First-principles data

monoclinic Al<sub>31</sub>InSb<sub>16</sub>P<sub>16</sub>(30-1) (C2) was studied in DFT (r2SCAN), where its surface energy σ equals 0.79 J/m2. A neutral Hf vacancy in Pt2HfSi (Cmcm) (Hf-rich) was studied in DFT (r2SCAN), where its defect formation energy equals 2.88 eV. Within the study of adsorption in HSE06 (starting from r2SCAN+rVV10's structures), the (010) surface of Bi4Se3S3 (Pmc21) (remark: at this coverage) is found to have an adsorption energy E<sub>ads</sub> of H at the HSE06 level of 0.70 eV. Within hybrid DFT (HSE06), rhombohedral Cd<sub>4</sub>HgS<sub>5</sub> (R3m) is found to have a valence band complexity factor N<sub>v</sub>*K* from HSE06 of 2.8, a m<sub>h</sub>* in the lightest direction (HSE06) of 0.70 m₀, a largest eigenvalue of the HSE06 hole effective mass tensor of 46.55 m₀, a min[E<sub>VB1</sub>(k) − E<sub>VB2</sub>(k)] for the top two valence bands near the VBM (HSE06) of 0.00 eV, an assured hole Fermi surface complexity factor (HSE06) of 2.8 and an assured HSE06 hole DOS effective mass of 2.10 m₀.